Calculated properties

| compound | space group | case | method | remark | result |
|---|---|---|---|---|---|
| monoclinic Ba$_2$Gd$_2$Si$_4$O$_{13}$ | C2/c, monoclinic | - | r2SCAN and HSE06 | - | static dielectric constant 10.5 |
| hexagonal Sn$_6$SiO$_8$ | P6$_3$mc, hexagonal | valence-band holes | r2SCAN with spin–orbit coupling | - | maximum power factor divided by relaxation time at 300 K 13 ×10¹⁰ W/(m K² s); maximum power factor divided by relaxation time at 600 K 12 ×10¹⁰ W/(m K² s); maximum power factor divided by relaxation time at 900 K 13 ×10¹⁰ W/(m K² s) |
| Mg2Sn3O8 | P63mc | at 600 K | r2SCAN | - | 50% thermal conductivity accumulation frequency at 100 nm grain size 71 1/cm; 90% thermal conductivity accumulation frequency at 100 nm grain size 172 1/cm |
| orthorhombic In$_4$SeS$_5$ | Pmmn, orthorhombic | CB electrons | r2SCAN with spin–orbit coupling | The undoped crystal's own electrons and holes change the coefficient by 10 μV/K or more up to 10¹⁸ per cm³ at 900 K, and the second set's often at heavier doping and lower temperature too. Those values hang on the gap, and on giving electrons and holes the same relaxation time. r2SCAN usually makes a gap too narrow. HSE06 gives these bands a gap of 1.27 eV | maximum power factor divided by relaxation time at 300 K 1.5 ×10¹⁰ W/(m K² s); maximum power factor divided by relaxation time at 600 K 4.0 ×10¹⁰ W/(m K² s); maximum power factor divided by relaxation time at 900 K 7.2 ×10¹⁰ W/(m K² s) |